Simulation summary

Formula & Symmetry & System & Theory & Result \\
\hline
orthorhombic NbNiPd & Pmmn, No. 59 & superlattice with 2/2 periodicity & r²SCAN & V/N 14 A^3/atom \\
CsAuSeS & Pmc21 & 2 + 2 superlattice & MS1 & m$_{e}$* 0.61 m_0 \\